DFT results

| formula | system | lab value | theory | calculated smallest direct gap [eV] |
|---|---|---|---|---|
| 4H-ZnS | +1.6% biaxial strain in (0001), no Poisson relaxation | unstrained ZnS (4H, P63mc): band gap = 3.85 eV | HSE06@PBE | 3.003 |
| normal spinel MgGa2O4 | (001) biaxial strain, ε = -3% | - | HSE06@PBE | 5.061 |